{"compound": "BaSrCa2Pt", "space_group": "P4/mmm", "method": "PBEsol+SOC", "remark": "doubtful: it includes the strain energy of another functional's geometry", "energy of formation [eV per atom]": -0.37}
{"compound": "TiHf₃C₄", "space_group": "Cmmm", "method": "r2SCAN", "resistivity at 300 K [μΩ cm]": 15.3}
{"compound": "GaAlSc₄N₂", "space_group": "P6̄m2", "method": "PET-OMat-S (machine-learned potential)", "volume [Å³ per atom]": 16.1}
{"compound": "GaRh₂Mn", "space_group": "Fm3̄m", "method": "HSE12", "lowest optical phonon at the zone centre (negative if imaginary) [cm⁻¹]": 195.1}
{"compound": "MoHfS₃Te", "space_group": "P3m1", "system": "+1.6% (0001) biaxial strain", "method": "r2SCAN+rVV10", "strain normal to the (0001) plane [%]": -0.696}
{"compound": "IrPS", "space_group": "P2₁3", "system": "+3.6% strain along [001], no Poisson relaxation", "method": "PBEsol", "energy relative to the unstrained cell [meV/atom]": 25.66, "uniaxial stress, positive in tension [GPa]": 14.66}
{"compound": "AlB₂N₃", "space_group": "P3m1", "system": "-1% (112̄0) biaxial strain", "method": "HSE06", "calculated band gap [eV]": 4.46}
{"compound": "Bi₂MgSrCs₂", "space_group": "P4̄m2", "method": "HSE06", "remark": "doubtful", "hole mass (harmonic mean over directions) [m_e]": 0.729}